Calculated properties

compound; symmetry; system; method; remark; result
gaseous VCl3(SMe)⁻; -; anion of: trichloro(methanethiolato)vanadium; ωB97M-V//ωB97X-D3(BJ); -; spin multiplicity of the lowest electronic state 3
MoO₂NCl* → MoO₂N* + Cl* on the Mo/N-terminated β-Mo₂N(001) surface; -; -; harmonic transition-state theory on RPBE//rev-vdW-DF2; -; "log10 of the forward rate constant in s⁻¹ at 200 °C 11.6; log10 of the forward rate constant in s⁻¹ at 300 °C 11.8; log10 of the forward rate constant in s⁻¹ at 400 °C 12.0; 300 °C reverse rate constant per site at unit coverages, log10(k/s⁻¹) 10.1"
amorphous SiBCN with 8% H (modelled as Si28B24N54C8H10); -; reaction B-N + HF → B-F + H-N of one molecule with one B-N bond, at one 1.51 Å bond picked as typical, with the attacked B bonded to 2 N and 1 C, and the leaving N to 1 B and 2 Si at angles of 124° and 140° to the bond; PBE0-D3(BJ) on r²SCAN+rVV10 geometries; "the same calculation in r2SCAN+rVV10 missed its lab check on reaction energies; the glass is a bond-switching model; this glass's gap and easiest reactions may be those of defects; the attacked bond doesn't fully break"; ΔE_r with respect to the isolated gas molecule and the empty glass host (exothermic if < 0) -0.79 eV
loss of one H atom from adsorbed CH₃NCH₂ to the Cu(111) surface, leaving CH₂NCH₂* and H*; -; -; rev-vdW-DF2; this method missed its lab check; "activation energy (E_a) relative to the adsorbed reactant state 1.13 eV; TS energy vs. gas-phase reactant 0.35 eV"
CoSi; P2₁3; free-standing 1 nm diameter [110] nanowire, 46 atoms per unit cell, composition Co₂₃Si₂₃, T = 300 K, transport along the wire axis; PBEsol on rescaled r²SCAN geometries; "not checked against measurements; another spin state competes"; "ballistic quantum conductance at ΔE_F = -0.2 eV 2.05 G₀; ballistic quantum conductance at ΔE_F = -0.1 eV 1.94 G₀; ballistic quantum conductance at ΔE_F = +0.1 eV 2.36 G₀; ballistic quantum conductance at ΔE_F = +0.2 eV 2.44 G₀"
slab model of the orthorhombic Pbcn ZrO₂ (010) surface (free-standing, 8 cation layers); -; bare slab, Miller indices for a 5.0 × 5.6 × 5.2 Å cell; r²SCAN+rVV10; "not checked against measurements; the Pbcn crystal isn't quite a minimum; the film left that phase as it relaxed, and what it became depends on the search"; "⟨q_Bader⟩ of cations in cation layer 1 (surface layer = 1, average of both faces) 2.60 e; ⟨q_Bader⟩ of cations in cation layer 2 (surface layer = 1, average of both faces) 2.67 e; ⟨q_Bader⟩ of cations in cation layer 3 (surface layer = 1, average of both faces) 2.68 e; ⟨q_Bader⟩ of cations in cation layer 4 (surface layer = 1, average of both faces) 2.68 e"
Ga-As bond breaking by HCl(aq) in GaAs modeled as a Ga(OH)₂(H₂O)-AsH₂ cluster; -; explicit solvation by 3 extra waters, 1 molar etchant in preassociated form, direct channel, not via an adduct; B3LYP-D4/C-PCM; "this method missed its lab check; a lower path may exist; the metal has fewer neighbors than in many solids, so may react far more easily than its film; the metal may hold too few waters; ωB97M-V's barriers on metals are below measured ones"; Gibbs free energy increase at 25 °C between the two points that define the ωB97M-V barrier 84.4 kJ/mol
neutral Na atom interacting with a neutral Pt atom in vacuum; -; ΔE = E_pair − ΣE_atom, lowest electronic state identified; scalar-relativistic Hartree-Fock; not checked against measurements; "interaction potential at an internuclear distance of 0.6 Å 704.2 eV; interaction potential at an internuclear distance of 0.7 Å 412.6 eV; interaction potential at an internuclear distance of 0.8 Å 254.6 eV"